PBEsol on r²SCAN geometries gives Bi on the Ni site in trigonal Al3 Ni2 (No. 164) (rich limits set by the pure elements or spontaneous vacancies, ignoring other compounds) (remark: not checked against measurements) a dissolution energy of Bi from bulk Bi (Ni-rich) of 4.51 eV and a dissolution energy of Bi from bulk Bi (Al-rich) of 2.95 eV.

RPBE on r²SCAN geometries predicts that Au on the Si site in orthorhombic rhodium monosilicide (No. 62) (remark: not checked against measurements) has a solution energy of Au relative to bulk Au and bulk Si of 3.13 eV.

DFT-r2SCAN predicts that Cl in an interstitial position in hexagonal vanadium mononitride (No. 187) (most stable site, Cl takes a site of N and pushes that atom out, Cl next to 6 V and 9 N, host N displaced off the lattice sites, Cl taken from Cl2 gas) (remark: not checked against measurements; the lowest interstitial has a host atom off its site, which may take a high barrier to reach; in the undisturbed crystal it would dissolve less, bind to vacancies much more strongly and perhaps move faster; the small cell strains the interstitial, raising its energy) has a solution energy without ZPE correction of 8.59 eV and a solution energy E_sol including zero-point energy of 8.66 eV.

PBEsol on r²SCAN geometries gives Ir on the Ti site in cubic titanium mononitride (No. 225) (remark: not checked against measurements) a solution energy of Ir relative to bulk Ir and bulk Ti of 6.64 eV.

RPBE on r²SCAN geometries predicts that K on the Si site in hexagonal dipalladium silicide (No. 189) (the lowest of the inequivalent sites) (remark: not checked against measurements) has a solution energy of K relative to bulk K and bulk Si of 3.42 eV.

DFT-r2SCAN predicts that Co on the Al site in cubic Al1 Mo3 (No. 223) (remark: not checked against measurements) has a solution energy of Co relative to bulk Co and bulk Al of 1.62 eV.

DFT-r2SCAN gives B bound to the Al vacancy in cubic purple gold (No. 225) (B next to 7 Al and 1 Au, one Au atom moved from its own site to a site of Al, including the vacancy's formation, B taken from α-rhombohedral B, removed Al referred to the pure element) (remark: not checked against measurements) a solution energy without ZPE correction of 2.48 eV.

DFT-r2SCAN predicts that S in an interstitial position in orthorhombic dinickel silicide (No. 62) (most stable site, S next to 4 Ni and 2 Si, S taken from H2S with release of H2) (remark: not checked against measurements; the small cell strains the interstitial, raising its energy) has a solution energy without ZPE correction of 4.66 eV and a solution energy E_sol including zero-point energy of 4.58 eV.

RPBE on r²SCAN geometries gives an extra La atom in amorphous Ni55W45 (relaxed from the largest voids, mean over sites) (remark: not checked against measurements; a learned potential made the glass) a solution energy relative to bulk La of 1.95 eV and a saddle-point solution energy of the lowest-barrier hop vs. bulk La of 4.12 eV.

RPBE on rescaled r²SCAN geometries predicts that interstitial F in IrSi (Pnma) (most stable site, F taken from HF with release of H2) (remark: not checked against measurements) has a solution energy without ZPE correction of 3.59 eV and a solution energy with zero-point vibrational energy (ZPVE) evaluated at the r2SCAN level of 3.55 eV.

RPBE on r²SCAN geometries predicts that Rh in an interstitial position in hexagonal niobium mononitride (No. 187) (remark: not checked against measurements) has a solution energy of Rh relative to bulk Rh of 9.56 eV.

DFT-r2SCAN gives Sc on the Ru site in cubic ruthenium monoaluminide (No. 221) (rich limits set by the pure elements or spontaneous vacancies, ignoring other compounds) (remark: not checked against measurements) a dissolution energy of Sc from bulk Sc (Ru-rich) of 0.24 eV and a dissolution energy of Sc from bulk Sc (Al-rich) of -1.19 eV.

PBEsol on r²SCAN geometries gives Si on N's site in TaN (P-62m) (remark: not checked against measurements; may not be converged with the cell's size) a defect formation energy of dissolved Si, chemical potentials set by bulk Si and N₂ of 6.45 eV.

PBEsol on r²SCAN geometries predicts that interstitial Nb in TiAlN2 (I41/amd) (an ordered alloy) (remark: not checked against measurements; it pushes an atom of Al off its site) has a solution energy of Nb relative to bulk Nb of 8.35 eV.

PBEsol on r²SCAN geometries predicts that Ru on the Ta site in tetragonal N5 Ta4 (No. 87) (remark: not checked against measurements) has a solution energy of Ru relative to bulk Ru and bulk Ta of 4.04 eV.

DFT-r2SCAN predicts that Na on the Ru site in tetragonal Al3 Ru2 (No. 139) (remark: not checked against measurements) has a solution energy of Na relative to bulk Na and bulk Ru of 3.56 eV.

PBEsol on rescaled r²SCAN geometries predicts that O in an interstitial position in orthorhombic nickel monosilicide (No. 62) (most stable site, O taken from H2O with release of H2) (remark: not checked against measurements) has a solution energy without ZPE correction of 2.70 eV and a solution energy with zero-point vibrational energy (ZPVE) evaluated at the r2SCAN level of 2.48 eV.

RPBE on r²SCAN geometries gives Be on the Al site in hexagonal vanadium aluminium carbide (No. 194) (remark: not checked against measurements) a solution energy of Be relative to bulk Be and bulk Al of 0.95 eV.

r²SCAN on r²SCAN+rVV10 geometries gives one Ne atom in a-GeS₂ (at one cell's lowest site, centred 3.13 Å from the nearest atom of the undisturbed glass, closest contact Ne to S 3.15 Å) (remark: not checked against measurements; a learned potential made the glass) an incorporation energy relative to the isolated gas species (negative if bound) of -0.01 eV.

PBEsol on r²SCAN geometries predicts that an extra Nb atom in amorphous W39Si23N38 (relaxed from the largest voids, mean over sites) (remark: not checked against measurements; a learned potential made the glass; the glass settled further at some sites; an estimate, as the glass settled further at some sites) has a solution energy relative to bulk Nb of -1.17 eV.

RPBE on r²SCAN geometries gives an Os substitutional in hexagonal rhenium (No. 194) (remark: not checked against measurements) a solution energy of Os relative to bulk Os of -0.24 eV.

DFT-r2SCAN gives Nb on Si's site in TiSi (Pnma) (rich limits set by the pure elements or spontaneous vacancies, ignoring other compounds) (remark: not checked against measurements) a dissolution energy of Nb from bulk Nb (Ti-rich) of 1.75 eV and a dissolution energy of Nb from bulk Nb (Si-rich) of 3.36 eV.

RPBE on rescaled r²SCAN geometries predicts that Ar bound to the Al vacancy in cubic Al1 Ir1 (No. 221) (Ar next to 8 Ir and 6 Al, including the vacancy's formation, Ar taken from Ar gas, removed Al referred to the pure element) (remark: not checked against measurements; the real crystal is probably full of vacancies, unlike this ideal one) has a solution energy without ZPE correction of 8.58 eV and a solution energy with zero-point vibrational energy (ZPVE) evaluated at the r2SCAN level of 8.63 eV.

optB86b-vdW on r²SCAN geometries gives Pd on the Ti site in cubic titanium monocarbide (No. 225) (rich limits set by the pure elements or spontaneous vacancies, ignoring other compounds) (remark: not checked against measurements) a dissolution energy of Pd from bulk Pd (Ti-rich) of 3.91 eV and a dissolution energy of Pd from bulk Pd (C-rich) of 3.05 eV.

RPBE on r²SCAN geometries predicts that Ta on Ni's site in Ni3Si (Pm-3m) (remark: not checked against measurements) has a solution energy of Ta relative to bulk Ta and bulk Ni of 0.88 eV.

r²SCAN on r²SCAN+rVV10 geometries gives one Ar atom in a-Y₂Si₂O₇ (at one cell's lowest site, centred 2.44 Å from the nearest atom of the undisturbed glass, closest contact Ar to O 2.68 Å) (remark: not checked against measurements; a learned potential made the glass) an incorporation energy relative to the isolated gas species (negative if bound) of 0.87 eV.

PBEsol on r²SCAN geometries predicts that Ni on the Al site in cubic platinum dialuminide (No. 225) (rich limits set by the pure elements or spontaneous vacancies, ignoring other compounds) (remark: not checked against measurements) has a dissolution energy of Ni from bulk Ni (Pt-rich) of 0.15 eV and a dissolution energy of Ni from bulk Ni (Al-rich) of 1.44 eV.

PBE0-D3(BJ) on r²SCAN+rVV10 geometries gives one Ar atom in a-HfAl₂O₅ (at one cell's lowest site, centred 2.11 Å from the nearest atom of the undisturbed glass, closest contact Ar to O 2.59 Å) (remark: not checked against measurements; a learned potential made the glass; bonds of the glass change) an incorporation energy relative to the isolated gas species (negative if bound) of 1.80 eV.

PBEsol on r²SCAN geometries predicts that an extra Ir atom in porous organosilicate glass (SiCOH) with two methyl groups to three Si (charge -1, Fermi level at mid-gap, mean over cells' lowest sites) (remark: not checked against measurements; the glass is a bond-switching model) has a solution energy relative to bulk Ir of 4.98 eV and a solution energy relative to a free iridium atom of -3.39 eV.

DFT-r2SCAN gives a single interstitial Mg atom in a-Ta₄N₅ (relaxed from the largest voids, mean over sites) (remark: not checked against measurements; a learned potential made the glass; the glass settled further at some sites; an estimate, as the glass settled further at some sites) a solution energy relative to bulk Mg of -0.18 eV.

DFT-r2SCAN predicts that a single interstitial Ru atom in a-Ge₂As₃Se₅ (charge +4, Fermi level at mid-gap, mean over cells' lowest sites) (remark: not checked against measurements; a learned potential made the glass; charge or spin leaves the guest in some cells; the guest binds to a flaw of the glass in some cells) has a solution energy relative to bulk Ru of 3.47 eV and a solution energy relative to a free ruthenium atom of -2.80 eV.

RPBE on r²SCAN geometries predicts that Co on the Mo site in tetragonal moly disilicide (No. 139) (rich limits set by the pure elements or spontaneous vacancies, ignoring other compounds) (remark: not checked against measurements; may not be converged with the cell's size) has a dissolution energy of Co from bulk Co (Mo-rich) of 1.77 eV and a dissolution energy of Co from bulk Co (Si-rich) of 0.39 eV.